Within r2SCAN+U, low-temperature monoclinic barium bismuth oxide (No. 14) is found to have a magnetization M of 0.00 μ_B/atom.
orthorhombic bismuth chromite was studied in HSE06 (on a learned potential's structures, which DFT didn't relax again where its forces were small, with any size correction from that potential's own relaxations, and in HSE06's lattice) (remark: here with no correction for the supercell's size), where its E$_{m}$(V_O) along the lowest-barrier path (HSE06) equals 0.70 eV.
the TiFeNi$_{4}$Al$_{2}$(112) surface (No. 123) was studied in PET-MAD, on structures that it relaxed and DFT didn't (remark: on (112), with the saddle 0.24 eV below the gas), where its NH$_{3}$ dissociation barrier starting from the gas-phase molecule, with energies and relaxed structures from a machine-learned interatomic potential equals 0.00 eV.
LiV7O16 (Pm) was studied in r2SCAN, where its calculated energy gap equals 0.00 eV.
Within r2SCAN, Ti$_{4}$Ta$_{3}$Hg$_{2}$B$_{12}$ (No. 164) is found to have a heat of formation of -0.83 eV/atom.
Within r2SCAN+U, with Gd³⁺ and U = 5 eV, GdBO3 (Pnma) (U: 5, valence: 3) is found to have a position of the highest occupied 4f level (r2SCAN+U) of -5.3 eV and a lowest empty 4f level in r2SCAN+U of 6.4 eV.
the TaW$_{2}$Ge(001) surface (No. 129) was studied in PBEsol, where its WF equals 4.41 eV.
Within r2SCAN+U, Mg5NiPt2O8 (P4/mmm) is found to have an average volume per atom of 11.0 Å³/atom.
Within r2SCAN, Mg$_{4}$TaNbN$_{6}$ (No. 5) is found to have a magnetization M of 0.00 μ_B/atom.
Within HSE06, YBiO4 (P2/c) is found to have a calculated energy gap of 2.20 eV.
SnGe$_{4}$O(AsO$_{4}$)$_{6}$ (No. 148) was studied in r2SCAN+rVV10, where its shear modulus of elasticity equals 41 GPa and its elastic modulus equals 98 GPa.
Within r2SCAN, Ti$_{3}$Ga$_{2}$Al (No. 123) is found to have a shear modulus of elasticity of 81 GPa and an elastic modulus of 200 GPa.